* surface reaction BH3* → BH2* + H* over Rh(211) in the presence of 1.7 adsorbed acac groups per nm², 1.78 nm² cell, acac: acetylacetonate: harmonic transition-state theory on optB88-vdW//rev-vdW-DF2 (remark: the same calculation in rev-vdW-DF2 missed its lab check on clean surfaces' barriers; an adsorbed state may be short-lived) 300 °C reverse rate constant per site at unit coverages, log10(k/s⁻¹) 8.5